DFT results

[DFT (r2SCAN)] Ag2Cu3 in R-3m, (0001) surface, 10.7 Å film: avg. NN distance rNN = 2.572 Å, distance between the top and bottom atomic planes of the slab = 8.225 Å, separation of the closest pair of atoms = 2.484 Å
[DFT (r2SCAN)] Ba3Sr2Ca (100) in Cmmm, no. 65, 9.9 Å film: avg. NN distance rNN = 4.100 Å, distance between the top and bottom atomic planes of the slab = 6.790 Å, separation of the closest pair of atoms = 3.955 Å
[DFT (r2SCAN)] In2GaPSb2 in I-4m2, (100) surface, 4.4 Å film: avg. NN distance rNN = 2.565 Å, distance between the top and bottom atomic planes of the slab = 4.026 Å, separation of the closest pair of atoms = 2.478 Å
[DFT (r2SCAN)] CaCu2In (001) in Pmma, no. 51, 14.3 Å film: avg. NN distance rNN = 2.649 Å, distance between the top and bottom atomic planes of the slab = 11.99 Å, separation of the closest pair of atoms = 2.500 Å
[DFT (r2SCAN)] Sc3Zr in P63/mmc, (0001) surface, 5.1 Å film: avg. NN distance rNN = 2.950 Å, distance between the top and bottom atomic planes of the slab = 2.343 Å, separation of the closest pair of atoms = 2.950 Å
[DFT (r2SCAN)] ZrTiSn (10-10) in P-62m, no. 189, 12.9 Å film: avg. NN distance rNN = 2.828 Å, distance between the top and bottom atomic planes of the slab = 11.23 Å, separation of the closest pair of atoms = 2.706 Å
[DFT (r2SCAN)] BaPdP (110) in I41md, no. 109, 12.4 Å film: avg. NN distance rNN = 2.669 Å, distance between the top and bottom atomic planes of the slab = 11.03 Å, separation of the closest pair of atoms = 2.312 Å
[DFT (PBEsol)] MgV5Ru6, (001)-oriented film, about 13 Å thick ({110} on the underlying cubic axes), with Ni for the outermost Ru: avg. NN distance rNN = 2.476 Å, thickness d from the bottommost to the topmost atom = 10.44 Å, dNN between a substituted site and the rest of the film = 2.341 Å
[DFT (r2SCAN)] HfTa3WC5 (110) in I4mm, no. 107, 4.5 Å film: avg. NN distance rNN = 2.144 Å, distance between the top and bottom atomic planes of the slab = 2.280 Å, separation of the closest pair of atoms = 2.071 Å
[DFT (PBEsol)] CaZnGa3, (100)-oriented film, about 8 Å thick, with Mg for the outermost Ca: avg. NN distance rNN = 2.618 Å, thickness d from the bottommost to the topmost atom = 6.596 Å, dNN between a substituted site and the rest of the film = 2.809 Å
[DFT (r2SCAN)] Hf5In3 in P4/mmm, (110) surface, 6.5 Å film: avg. NN distance rNN = 3.040 Å, distance between the top and bottom atomic planes of the slab = 4.661 Å, separation of the closest pair of atoms = 2.995 Å
[hybrid DFT (HSE06)] Sr2ZrSnO6 (010) in P21/c, no. 14, 8.7 Å film: avg. NN distance rNN = 2.100 Å, distance between the top and bottom atomic planes of the slab = 7.684 Å, separation of the closest pair of atoms = 1.911 Å